Simulation summary

According to r2SCAN+rVV10, the reaction Al-O + H2 → Al-H + H-O of one molecule with one Al-O bond in Al3O3N in non-crystalline form (at one 1.74 Å bond picked for a low transition state, with the attacked Al bonded to 3 O and 1 N, and the leaving O to 3 Al at angles of 117° and 126° to the bond, at the transition state) (remark: a learned potential made the glass; the attacked bond doesn't fully break) has a net atomic charge on the attacked Al (Bader) of 2.47 e, a q_Bader(leaving O) of -1.53 e, a Bader charge on the attacking H atom of the molecule of -0.60 e and an AIM charge on the hydrogen atom being transferred of 0.46 e.